{"formula": "C20H24Br2N8O6S2", "sg": "P-1", "xc": "r2SCAN+rVV10", "effective mass of electrons at an angle of 5° to the crystallographic a axis [m0]": 6.4}
{"formula": "TlCeAgS3", "sg": "#63", "xc": "r2SCAN+rVV10", "electron effective mass along the a axis [m0]": 34}